Simulation summary

HISS predicts that a Sc<sub>2</sub>ZrPd(110) slab [P4/mmm, tetragonal] (film thickness 7.0 Å) (remark: doubtful: it includes the strain energy of another functional's geometry) has a surface energy per unit area of 1.40 J m⁻².